transition-state theory on PBEsol with r2SCAN+rVV10's prefactor run on single Ru adatom at a close-packed step on the Cu(100) surface (remark: the same calculation in r2SCAN+rVV10 missed its lab check on barriers; the adatom is metastable, as it's lower once it enters or rearranges the surface; the prefactor is assumed, and may be tenfold off) finished: exchange rate per path for step descent at 25 °C = 1.2e+06 s⁻¹, exchange rate per path for step descent at 100 °C = 2.4e+07 s⁻¹, exchange rate per path for step descent at 250 °C = 7.5e+08 s⁻¹, exchange rate per path for step descent at 400 °C = 5e+09 s⁻¹
transition-state theory on r2SCAN+rVV10 run on single Ir adatom at an Sn-substituted B-type step of Ir(111), with every second edge atom replaced by Sn (remark: this method missed its lab check on barriers; the search for paths was incomplete; the adatom is metastable, as it's lower once it enters or rearranges the surface; a saddle lies slightly off the traced path; the program warned about an electronic state; the added element's arrangement is assumed; the prefactor is assumed, and may be tenfold off) finished: exchange rate per path for step descent at 25 °C = 1.5e+07 s⁻¹, exchange rate per path for step descent at 100 °C = 1.6e+08 s⁻¹, exchange rate per path for step descent at 250 °C = 2.5e+09 s⁻¹, exchange rate per path for step descent at 400 °C = 1.1e+10 s⁻¹